Task: estimate the r2SCAN meta-GGA result for the (001) Bi6Y17SbO36 surface [P1].
Answer: surface energy γ 0.83 J/m²